Computed values

| Crystal | Space group | Functional | DOS(EF) [per eV per atom] |
|---|---|---|---|
| Cu10 Sc1 Sr1 | Pmmm, no. 47 | DFT (r2SCAN) | 0.49 |
| BaPt2BiSb | P21/m | r²SCAN+rVV10 | 0.53 |
| Cr1 Fe1 P2 | Pmn2_1, no. 31 | DFT (r2SCAN) | 0.33 |
| rocksalt nickel hydride | - | DFT (r2SCAN) | 0.37 |